LDA+U gives Cs2CuRhF6 (Fm-3m) a volume of 14.4 Å³ per atom.
HSE06 hybrid DFT predicts that SrCu2O2 (#141) ((100) plane strained biaxially by +2%) has a volume of 15.2 Å³ per atom.